Simulation summary

crystal; space group; theory; remark; result
Ta3MoMn2; P4/mmm; DFT-r2SCAN; -; "saturation magnetization 0.039 T; spin polarization at the Fermi level -24 %"
holmium digallide (HoGa2); No. 191; DFT-r2SCAN; -; "CIELAB lightness L* 74; colour parameter a* 2; color parameter b* 4; C* (CIELAB color) 4"
Ba5Mg; P4/mmm; DFT-r2SCAN; -; average volume per atom 59.5 A^3/atom
Cu2TiIn; P63/mmc; DFT-r2SCAN; -; ΔHf -0.11 eV atom⁻¹
LiNaK2I4; No. 74; r²SCAN+rVV10; -; "formation energy relative to the convex hull 26 meV/atom; cohesive energy 2.83 eV atom⁻¹; volumetric mass density 3.55 g/cc; heat of formation with spin-orbit effects included -1.516 eV atom⁻¹"
ZrInSeS; No. 160; DFT-r2SCAN; -; "real permittivity ε′ at 633 nm 9.4; imaginary dielectric function ε2(633 nm) 4.1"
Fe4Ac2Ba2O11; No. 65; r²SCAN+U; -; "minimum Fe–O interatomic distance 1.88 angstrom; minimum Ac–O interatomic distance 2.66 angstrom; minimum Ba–O interatomic distance 2.83 angstrom"
Ga3ZnSr2; No. 69; DFT-r2SCAN; -; "zz component of the Zn electric-field-gradient tensor in its principal axis system 7.20 ×10²¹ V/m²; Zn-site field-gradient asymmetry parameter 0.04; Zn quadrupolar coupling constant CQ (absolute value) 21.2 MHz; highest ν_NQR(Zn) 6.37 MHz"
CrScZnS4; No. 74; DFT-r2SCAN; -; sulfur 3p band centre (filled states only, valence band top at zero) -2.57 eV
LaNiPoO6; C2; DFT-HSE06; -; "theoretical smallest direct band-gap energy Eg,dir 2.66 eV; theoretical fundamental gap including spin–orbit effects 2.55 eV"
SrPd2GaSb; P4/nmm; DFT-r2SCAN; -; "width of the hyperbolic region 0.00 eV; average interband ε₂ between 800 and 2500 nm 32"
BaSe2S; No. 113; r²SCAN+rVV10; -; "elastic shear modulus 21.7 GPa; Young's modulus of elasticity 54.4 GPa; Poisson's ratio 0.25; volumetric mass density 4.96 g/cc; K 36.7 GPa; Ranganathan–Ostoja-Starzewski anisotropy index 0.80"
SnP2; No. 205; DFT-r2SCAN; -; bulk elastic modulus 76 GPa
In4Br7; C2/c; r²SCAN+rVV10; -; "hole eff. mass (29° from bc-plane normal) 3.4 mₑ; hole effective mass along the b axis 3.7 mₑ; hole effective mass mh* at 7° to the [10−1] axis 5.0 mₑ"
Au6Cu5Pd; No. 65; DFT-r2SCAN; -; "optical reflectivity R at 450 nm 51 %; optical reflectivity R at 550 nm 61 %; optical reflectivity R at 633 nm 66 %; optical reflectivity R at 650 nm 68 %"
PaBa2K3O6; No. 12; DFT-r2SCAN; -; "formation energy relative to the convex hull 0.0 meV/atom; cohesive energy 5.26 eV atom⁻¹; volumetric mass density 5.09 g/cc; heat of formation with spin-orbit effects included -2.765 eV atom⁻¹"
Al4Nb5; No. 193; DFT-r2SCAN; -; "width of the hyperbolic region 0.00 eV; average interband ε₂ between 800 and 2500 nm 44"
UBN; Cmcm; DFT-r2SCAN; -; magnetic moment 0.00 μB per atom
Bi2CuNbO6; P21/c; r²SCAN shifted to the HSE06 gap; -; "refractive index (589 nm, 15° from c) 2.63; b-axis refractive index at 589 nm 2.64; principal refractive index at 589 nm (44° from a) 2.75"
C16H12BrNO3; P-1; r²SCAN+rVV10; -; "minimum H–O interatomic distance 0.98 angstrom; minimum H–N interatomic distance 1.03 angstrom; minimum C–H interatomic distance 1.08 angstrom; minimum C–O interatomic distance 1.22 angstrom; minimum C–C interatomic distance 1.38 angstrom; minimum C–Br interatomic distance 1.90 angstrom"
SrCuCo2F8; Cmmm; r²SCAN+U; -; electron effective mass along a 6.6 mₑ
ZnNiO5As; No. 62; r²SCAN+U; -; "Ni quadrupolar coupling constant CQ (absolute value) 10.2 MHz; highest ν_NQR(Ni) 5.33 MHz; zz component of the As electric-field-gradient tensor in its principal axis system -2.67 ×10²¹ V/m²; As-site field-gradient asymmetry parameter 0.11; As quadrupolar coupling constant CQ (absolute value) 20.0 MHz; highest ν_NQR(As) 10.0 MHz"
Zr2VN2; C2/m; DFT-r2SCAN; -; "elastic shear modulus 134 GPa; Young's modulus of elasticity 333 GPa; Poisson's ratio 0.24; volumetric mass density 6.72 g/cc; K 215 GPa; Ranganathan–Ostoja-Starzewski anisotropy index 0.17"
PdY2N2; No. 139; DFT-r2SCAN; -; ΔHf -1.56 eV atom⁻¹
Ir2La2Ca; No. 127; DFT-r2SCAN; metallic, and in good metals electrons carry most of the heat; "B/G 3.40; longitudinal speed of sound 3.43 km/s; transverse acoustic velocity 1.57 km/s; vm 1.77 km/s; Debye temperature TD 180 K; minimum lattice thermal conductivity 0.43 W m⁻¹ K⁻¹"
Na2MnN4H8; No. 14; DFT-r2SCAN; -; average electron effective mass 0.46 mₑ
Bi2InMgRb; No. 119; r²SCAN+rVV10; -; theoretical fundamental gap including spin–orbit effects 0.00 eV
Ba3ZnTiWO9; P63mc; r²SCAN shifted to the HSE06 gap; -; "refractive index at 589 nm (E ⊥ c) 2.15; refractive index nc at 589 nm 2.14"
NbSb3P6O24; No. 146; DFT-r2SCAN; -; "effective hole mass parallel to the ab plane 10 mₑ; hole mass parallel to the c-axis 7.7 mₑ"
Zn3Li10Ge4O16; No. 1; DFT-r2SCAN; -; "minimum Ge–O interatomic distance 1.74 angstrom; minimum Li–O interatomic distance 1.86 angstrom; minimum Zn–O interatomic distance 1.93 angstrom"
GaCuMgSc; No. 216; DFT-r2SCAN; metallic, and in good metals electrons carry most of the heat; "B/G 1.76; longitudinal speed of sound 5.38 km/s; transverse acoustic velocity 3.06 km/s; vm 3.40 km/s; Debye temperature TD 394 K; minimum lattice thermal conductivity 0.97 W m⁻¹ K⁻¹"
Cu5Pt4Ge; No. 2; DFT-r2SCAN; -; "11 component of the elastic stiffness tensor in Voigt notation 297 GPa; 12 component of the elastic stiffness tensor in Voigt notation 147 GPa; 13 component of the elastic stiffness tensor in Voigt notation 157 GPa; 22 component of the elastic stiffness tensor in Voigt notation 283 GPa; 23 component of the elastic stiffness tensor in Voigt notation 161 GPa; 33 component of the elastic stiffness tensor in Voigt notation 308 GPa"